{"formula": "hydrogen interstitial defect in amorphous In-Ga-Zn oxide of metal composition In:Ga:Zn = 4:2:3", "case": "averaged over samples", "xc": "DD-PBE0 + transition-state theory with r²SCAN prefactors", "remark": "a learned potential made the glass; the activation energy is too high, to judge by measurements", "activation energy of the defect's diffusivity (charge +1, 100 to 400 °C) [eV]": 1.46}
{"formula": "the second transition state in the aqueous cleavage of the Ga-P bond of Ga(OH)2(H2O)-PH2 (a cluster model of GaP) by acid hydrolysis with H3O⁺", "case": "no further explicit waters, etchant at 1 mol/L, hydrolysis; at this point: Ga-P breaks", "xc": "ωB97M-V/SMD//B3LYP-D4", "Ga-P Wiberg bond order (bond to the leaving group)": 0.10, "intrinsic atomic orbital charge on the central Ga [e]": 1.42, "intrinsic atomic orbital charge on the leaving P [e]": 0.07}
{"formula": "a-InGaZnO4 cooled at a rate of 270 × 10¹² K/s", "case": "O atom (bonded to 1 In, 1 Ga and 1 Zn; 3.69 Å from the defect) at interstitial H (charge -1; as a hydroxyl; nearest metals Ga at 2.5 Å, Ga at 2.6 Å, Zn at 2.6 Å, In at 2.7 Å and Ga at 2.8 Å)", "xc": "r²SCAN", "remark": "such values missed their lab check; a learned potential made the glass; it may ionize in a larger cell; metals trap two of the electrons, and in HSE06 such forms are almost never as stable as charge +1; includes a lasting rearrangement of the glass", "quadrupole coupling C_Q of ¹⁷O [MHz]": -4.25, "field-gradient asymmetry η": 0.86}
{"formula": "NH2⁻ formation from AlH(NH2)2 by gas-phase DEA with loss of neutral AlH(NH2)", "xc": "CCSD(T)//ωB97X-D3(BJ)", "remark": "not checked against measurements", "thermochemical threshold energy at 0 K [eV]": 3.89}
{"formula": "HCO(a) → CO(a) + H(a) on the Ir(211) facet", "xc": "optB88-vdW//rev-vdW-DF2", "remark": "the same calculation in rev-vdW-DF2 missed its lab check; the saddle is mainly another motion than the bond's breaking", "activation barrier from the adsorbed reactant [eV]": 0.52}
{"formula": "amorphous indium-gallium oxide (1:2 In:Ga)", "case": "Ga atom (with a share of the trapped electrons; neighbours O at 1.88, 1.88 and 1.92 Å; nearest metal In at 2.68 Å; 1.49 Å from the defect) at an O vacancy (charge 0; the missing O was bonded to 2 In and 2 Ga; nearest metals Ga at 1.5 Å, In at 1.9 Å, In at 2.3 Å, Ga at 2.5 Å and Ga at 3.4 Å)", "xc": "r²SCAN ΔSCF", "remark": "not checked against measurements; a learned potential made the glass", "core-level Ga 2p binding-energy shift (relative to its element's mean in the defect-free film) [eV]": -0.75}
{"formula": "the gas-phase reaction YMeCl2 → YCl2 + Me", "xc": "PBE0-D3(BJ)", "remark": "not checked against measurements", "bond dissociation enthalpy at 298 K [kJ/mol]": 274.7, "reaction entropy at 298 K and 1 bar [J/(mol K)]": 134}
{"formula": "HgIn", "sg": "R-3m", "case": "r2SCAN structure", "xc": "r²SCAN", "product ρλ of resistivity and mean free path (constant mean free path, along a) [×10⁻¹⁶ Ω m²]": 8.87, "product ρλ of resistivity and mean free path (constant mean free path, along c) [×10⁻¹⁶ Ω m²]": 7.51, "product ρλ of resistivity and mean free path (constant mean free path, from the conductivity's mean over directions) [×10⁻¹⁶ Ω m²]": 8.37}
{"formula": "decomposition of adsorbed CHCHCHCHC to adsorbed CHCHCH and adsorbed CHC on Al/Ir-terminated IrAl(110)", "xc": "r²SCAN+rVV10//rev-vdW-DF2", "remark": "not checked against measurements", "reaction energy (each species adsorbed separately) [eV]": -0.22}
{"formula": "unsupported 6-cation-layer HfO2 (001) slab cleaved from the centrosymmetric orthorhombic Pbcn phase", "case": "hkl relative to a 4.9 Å × 5.7 Å × 5.2 Å cell, unpassivated", "xc": "HSE06 on r²SCAN+rVV10 geometries", "remark": "not checked against measurements", "surface energy (mean of both faces) [J/m²]": 1.6, "energy relative to the bulk monoclinic (P21/c) phase [meV per cation]": 544.4, "energy of the crystal that it was cut from relative to the bulk monoclinic (P21/c) phase [meV per cation]": 65.5, "magnitude of the difference between its faces' vacuum levels [eV]": 0.00}
{"formula": "Li–Zn pair (neutral atoms, isolated)", "case": "lowest-lying state found, measured from the free-atom dissociation limit", "xc": "scalar-relativistic CCSD(T)", "remark": "not checked against measurements", "interaction energy (1.3 Å apart) [eV]": 7.191, "interaction energy (1.4 Å apart) [eV]": 5.346, "interaction energy (1.5 Å apart) [eV]": 3.993, "interaction energy (1.6 Å apart) [eV]": 2.991, "interaction energy (1.8 Å apart) [eV]": 1.719, "interaction energy (2 Å apart) [eV]": 0.867}
{"formula": "zinc-blende InAs", "case": "Mg(In) center", "xc": "HSE06", "remark": "this method missed its lab check", "highest stable charge [e]": 0.00, "lowest stable charge [e]": -1}